Q: What does HSE06+D3(BJ) give for interstitial O near the interface of amorphous HfO2 on monolayer WS2 (0.3 Å into the monolayer WS2 from interface 1, bonded to 3 Hf at charge +1, bonded to 3 Hf at charge -2) (remark: one site in one model; one charge is only metastable; the glass itself may hold the carrier; includes a wider rearrangement of the stack; the defect moves or rebonds away from this site; not converged with the cell's size; its depth differs with its charge; this method missed its lab check)?
A: The ε(+1/0) − E_VBM (monolayer WS2) is -0.96 eV, the ε(+1/0) below the CBM of monolayer WS2 is 3.03 eV, the (+1/0) charge transition level above the a-HfO2 VBM is 0.31 eV and the thermodynamic transition level (+1/0), energy below the conduction band minimum of amorphous HfO2 is 5.25 eV.